Q: What does r2SCAN+rVV10 with HSE06 band edges give for F-43m SiGe(110) on Fm-3m AgCl(110)?
A: The valence band offset Ev(film) − Ev(substrate) is 2.07 eV and the conduction band offset Ec(film) − Ec(substrate) is 0.717 eV.

Task: estimate the r2SCAN result for tetragonal LaRu₂Ge₂ (I4/mmm, #139).
Answer: shear modulus G 66 GPa and Young's modulus 168 GPa

Q: What does r2SCAN+rVV10 give for Fm-3m Na2Se(110) on Pnma Ca3AsN(100)?
A: The work of interfacial separation is 0.788 J/m2, the shortest film–substrate distance is 2.45 Å and the interfacial dipole shift is -0.226 eV.

Q: What does r2SCAN+rVV10 give for hexagonal FeSn(10-10)/chalcopyrite MgGeP₂(101) (remark: this method failed a lab check: work of separation)?
A: The work of interfacial separation is 0.996 J/m2.

In experiments on Pd on GaAs, the Schottky barrier for electrons is 0.93 eV (300 K, n-type, highest reported value) and the Schottky barrier for holes is 0.5 eV (p-type, I-V).
Q: What does r2SCAN with HSE06 band edges give for Pd/GaAs(100) (remark: this method failed a lab check: a barrier's change between two contacts on one III–V crystal; this method failed a lab check: a barrier's change between two nitrides or other such compounds on Si or Ge)?
A: The electron Schottky barrier is 0.718 eV and the hole Schottky barrier is 0.508 eV.

Q: What does r2SCAN+rVV10 give for trigonal HfS₂(0001)/cubic ZnS(110), coincidence cell 3?
A: The work of interfacial separation is 0.206 J/m2, the shortest film–substrate distance is 3.34 Å and the interfacial dipole shift is -0.0172 eV.

Task: estimate the HSE06+SOC result for Ge/Si0.28125Ge0.71875 on Ge(001).
Answer: conduction band offset Ec(second layer) − Ec(first layer) -0.114 eV, valence band offset Ev(first layer) − Ev(second layer) 0.172 eV, computed energy gap of the first layer 0.716 eV and computed energy gap of the second layer 0.774 eV

Q: What does r2SCAN+rVV10 give for rhombohedral KLaS₂(0001)/hexagonal BN(0001)?
A: The work of interfacial separation is 0.212 J/m2, the shortest film–substrate distance is 3.18 Å and the interfacial dipole shift is -0.312 eV.

Task: estimate the r2SCAN+rVV10 with HSE06 band edges result for Amm2 BaTiO3(010) on Pm-3m RbAu(110).
Answer: valence band offset Ev(film) − Ev(substrate) -2.97 eV and conduction band offset Ec(film) − Ec(substrate) 0.363 eV

Task: estimate the r2SCAN+rVV10 with HSE06 band edges result for a film of tetragonal LaCuOS(102) on cubic InP(110).
Answer: valence band offset Ev(film) − Ev(substrate) -0.0488 eV and conduction band offset Ec(film) − Ec(substrate) 1.43 eV

Task: estimate the r2SCAN+rVV10 with HSE06 band edges result for a film of β-Zr₂N₂S(0001) on cubic InSb(110), coincidence cell 2.
Answer: valence band offset Ev(film) − Ev(substrate) -1.16 eV and conduction band offset Ec(film) − Ec(substrate) 0.187 eV

Task: estimate the r2SCAN+rVV10 result for delafossite PtCoO₂(01-12)/rhombohedral PdCoO₂(01-12).
Answer: work of interfacial separation 3.64 J/m2, shortest film–substrate distance 1.88 Å and work function of the film minus that of the substrate 0.0192 eV